DFT results

Calculations on the reaction Ti-O + H2S → Ti-SH + H-O of one molecule with one Ti-O bond in TiO2 glass (single representative site, originally r(Ti–O) = 1.96 Å, 6 O on the target Ti, 3 Ti on the leaving O, angles to the bond 99°/102°, molecule alongside prior to reaction) with r²SCAN+rVV10 (remark: a learned potential made the glass; other bonds change too) yield a leaving-group distance d(Ti–O_lg) at the attacked Ti of 2.03 Å, a d(Ti–S) between the attacked atom and the S from the molecule of 2.57 Å, an interatomic distance between the reacting molecule's S and the migrating H of 1.34 Å and an O···H distance (leaving atom to transferred atom) of 3.71 Å.